Q: What does r2SCAN meta-GGA give for MoMnFeGa (P-43m) (remark: doubtful: a missing or small moment may come from starting with too little spin, or none)?
A: The enthalpy of formation is 0.09 eV/atom.

Task: estimate the DFT-LDA result for IrSi2 (Fm-3m).
Answer: bulk modulus 193 GPa